Computed values

We ran r2SCAN+rVV10 on Sn$_7$Te$_{10}$ [R-3m, rhombohedral] and found that its volume is 31.7 Å³/atom.

When CsKPdH$_2$ [I4mm, tetragonal] is calculated with r2SCAN, the volume is 24.6 Å³/atom.